K₆O (P3̄m1, #164), (011̄1) slab by DFT-r2SCAN (remark: perhaps lowered by a distortion) -> surface energy γ 0.1 J/m^2
BaBiO₃ (Pm3̄m, #221), (310) slab by r²SCAN+rVV10 (remark: perhaps lowered by a distortion) -> surface energy γ 0.7 J/m^2
emplectite (BiCuS₂), temperature: 600, bands: hse06, carriers: electrons, doping: 19 by strained cells' stresses (r²SCAN+rVV10) -> P-wave modulus (AMSET input) 96 GPa
CsLi2Tl2ScF8 (P-3m1) by G0W0@r²SCAN (with r²SCAN's spin-orbit coupling added) -> calculated smallest direct gap from G0W0 with spin-orbit coupling 8.02 eV, calculated energy difference between the lowest direct and fundamental quasiparticle gaps (G₀W₀ including spin–orbit coupling) 0.10 eV
Cr₃Co₂SiN (Fd3̄m, #227) by DFT-r2SCAN (remark: the magnetic order is undecided) -> net magnetization 0.0 μB per atom
LaBiGeO6 (P312), temperature: 300 by Boltzmann equation in PET-MAD, on a structure that the potential relaxed and DFT didn't -> average κL at 300 K (MLIP, BTE) 6.43 W/mK, κL along the highest-κL direction (BTE, MLIP, 300 K) 6.78 W/mK, κL along the lowest-κ direction at 300 K (MLIP, BTE) 5.72 W/mK, max-to-min anisotropy ratio of the phonon thermal conductivity at 300 K from BTE calculations with a machine-learned force field 1.19, direction-averaged LTC in the isotopically pure limit at 300 K (MLP-based phonon BTE) 6.45 W/mK, mean relative phonon linewidth at 300 K (BTE, machine-learning potential) 1.40 %
YNbB4 (P6/mmm) by DFT-r2SCAN -> bulk modulus 225 GPa
Na₂InAlSn₄ (Cc, #9), temperature: 900, bands: hse06, carriers: electrons, doping: 19 by strained cells' stresses (r²SCAN+rVV10) -> P-wave modulus (AMSET input) 69 GPa
InSiPS (Cmc21) by DFT-HSE06 -> Nv*K* (electrons, HSE06) 1.6, minimum eigenvalue of the electron effective mass tensor at the HSE06 level 0.32 m0, HSE06 electron effective mass along the heaviest direction 0.79 m0, HSE06 minimum direct CB1–CB2 splitting near the CBM 0.45 eV, assured Fermi surface complexity factor for electrons from HSE06 1.6, assured m*_DOS,e (HSE06) 0.57 m0
CuAuWTe₄ (Ama2, #40) by phonons at Γ and the response to a field (r²SCAN) -> relative permittivity εr (static, AMSET input) 10.4, effective polar-mode energy Epo 13 meV
ZrOsSb (F4̄3m, #216) by DFT-r2SCAN -> cell volume per atom 21 Å³ per atom
CsSnBi (Pnma, #62), temperature: 300 by DFT-r2SCAN -> κph ∥ c (300 K, BTE, r2SCAN) 0.14 W/mK
delafossite AgFeO₂ (R3̄m, #166), temperature: 300, mass of: Ag, mass: 23.0 by Boltzmann equation in r²SCAN+U, with Ag's mass set to 23 -> average frequency-normalised phonon broadening at 300 K from Boltzmann transport in r2SCAN+U with a modified mass for one element 1.71 %, off-diagonal fraction of the phonon thermal conductivity at 300 K in an r2SCAN+U BTE calculation with the mass of one atomic species changed 0.92 %, 4ph share of the total scattering rate of heat-carrying phonons at 300 K (r2SCAN+U phonon BTE, mass substitution on one element) 12.0 %, Λ50 at 300 K (phonon BTE, r2SCAN+U, mass of one element changed) 65.0 nm
LiAgCuAlSe₄ (I4̄, #82) by r²SCAN+rVV10, for the best-conducting or the mean polarisation -> Epl of the lowest plasmon mode (best-conducting or average polarization) 2.06 eV
MnFeRu₂Ga₂ (P3̄m1, #164) by DFT-r2SCAN -> bulk modulus 177 GPa
YSc2O4 (Cmcm) by DFT-r2SCAN -> bulk modulus 184 GPa